Computed values

Nb2VSe4 (C2/m), (20-1) surface, ending in Se over Se and Nb by DFT (r2SCAN) => Δz of surface Se (positive away from the slab center) 0.01 Å
AlICl$_{6}$ (No. 4), titanium substituting for aluminum by hybrid DFT (HSE06) => (+1/−1) level relative to the valence band maximum 1.61 eV, (+1/−1) level's depth below the conduction band minimum 1.81 eV
SnTa$_{2}$O$_{6}$ (No. 15), neutral tin vacancy, Sn-rich by DFT (r2SCAN) => E$_{f}$ 3.5 eV
Ba2AlNbO6 (Fm-3m), F on O's site, in the growth that favours it most by r2SCAN with HSE06 band edges (remark: further charges may be stable) => formation energy (charge +1, Fermi level at VBM) -2.48 eV, formation energy (charge 0, Fermi level at VBM) 1.15 eV
10H-ZnS, interstitial zinc, in the growth that favours it most by r2SCAN with HSE06 band edges (remark: further charges may be stable) => defect formation energy E^f for a mid-gap Fermi level 2.09 eV
CaCu$_{3}$Ir$_{4}$O$_{12}$ (No. 204), paired Cu-on-Ir and Ir-on-Cu antisites, charge: 0 by DFT (r2SCAN) => formation energy of a pair of neighbouring anti-site defects 0.89 eV
Ga$_{x}$In$_{1-x}$TaO$_{4}$ (x = 0.9) (No. 13), random solid solution by DFT (r2SCAN) => volume 11 Å3/atom
(011) MgNi$_{2}$Bi$_{4}$ surface (No. 63), terminated by MgBi (out of MgBi$_{2}$) over Bi (out of MgBi$_{2}$) and Ni by r2SCAN+rVV10 => isotropic surface stress f (tensile positive) 0.1 N/m
Zn$_{3}$TeS$_{2}$ (No. 9), sulfur vacancy, site 4a at 0.4 0.26 0.64 by r2SCAN with HSE06 band edges => (+2/0) level relative to the valence band maximum 1.20 eV, (+2/0) level's depth below the conduction band minimum 1.38 eV, (0/−2) level relative to the valence band maximum 1.95 eV, (0/−2) level's depth below the conduction band minimum 0.63 eV
zincblende GaAs, defect pair of tellurium substituting for arsenic and oxygen substituting for arsenic by DFT (r2SCAN) (remark: the host may rearrange around O_As–Te_As(0)) => (+2/0) level relative to the valence band maximum 0.24 eV
Cd3ZnTe4 (P-43m), Nd on Cd's site, in the growth that favours it most by r2SCAN+rVV10 with HSE06 band edges => formation energy (charge +1, Fermi level at VBM) 0.42 eV, formation energy (charge 0, Fermi level at VBM) 2.12 eV, formation energy (charge -1, Fermi level at VBM) 4.35 eV
BiInTeS2 (P21/m), S on Te's site, in the growth that favours it most by r2SCAN+rVV10 with HSE06 band edges (remark: further charges may be stable) => formation energy (charge +2, Fermi level at VBM) -0.60 eV, formation energy (charge 0, Fermi level at VBM) 0.18 eV
2H-MoS2 (P63/mmc), N on S's site next to O on S's site by DFT (r2SCAN) => lowest calculated energy vs. the NN pair (charge -1, separation 4.44 Å) 0.10 eV, lowest calculated energy vs. the NN pair (charge -1, separation 4.77 Å) 0.12 eV
(100) MnP$_{2}$O$_{6}$ surface (No. 15), terminated by O over P, from the bulk band edges by hybrid DFT (HSE06) => ionization energy 8.2 eV
(131) Mo$_{2}$B$_{3}$ surface (No. 63), terminated by B over MoB, B and Mo by DFT (r2SCAN) => work function Φ 4.8 eV
(010) pseudobrookite-type Al$_{2}$TiO$_{5}$ surface, terminated by 2 O over 2 Al by DFT (r2SCAN) => Δz of surface O (positive away from the slab center) 0.02 Å
niocalite Ca$_{7}$NbSi$_{4}$O$_{17}$F, oxygen vacancy, site 2a at 0.64 0.27 0.18 by r2SCAN with HSE06 band edges (remark: further charges may be stable) => (+2/+1) level relative to the valence band maximum 3.34 eV, (+2/+1) level's depth below the conduction band minimum 2.24 eV, (+1/0) level relative to the valence band maximum 4.33 eV, (+1/0) level's depth below the conduction band minimum 1.26 eV
L12 TaIr3 (Pm-3m), (100) surface, ending in half a plane of Ir over TaIr by DFT (r2SCAN) => Δz of surface Ir (positive away from the slab center) -0.26 Å
RhVSe$_{4}$ (No. 8) by r2SCAN+rVV10 => calculated band gap of the monolayer 0.24 eV, calculated monolayer direct band gap 0.30 eV
(110) Sc$_{2}$MoO$_{6}$ surface (No. 136), terminated by O over 2 O by DFT (r2SCAN) => isotropic surface stress f (tensile positive) 1.2 N/m
CuNiCr2O8 (C2/m) by r2SCAN+U => magnetization M 0.0 μ_B/atom
AgGa$_{x}$Al$_{1-x}$O$_{2}$ (x = 0.633) (No. 166), random solid solution by DFT (r2SCAN) => enthalpy of mixing 4.3 meV atom⁻¹, interaction parameter Ω 0.074 eV per shared site, crystal density 6.93 g/cm3, V/V$_{Vegard}$ − 1 0.0 %
Zr2Se3S3 (Pm) by hybrid DFT (HSE06) => calculated band gap of the monolayer 1.34 eV
ordered AgIn$_{0.5}$Al$_{0.5}$O$_{2}$ (No. 164), silver vacancy by r2SCAN with HSE06 band edges (remark: further charges may be stable) => (0/−1) level relative to the valence band maximum 0.27 eV, (0/−1) level's depth below the conduction band minimum 1.78 eV